With ωB97X-D3(BJ), we obtain for gaseous Mo(CO)3(NH3)⁺ (doublet, cation of: amminetricarbonylmolybdenum) a ∠(C–Mo–N)_max of 172 degrees.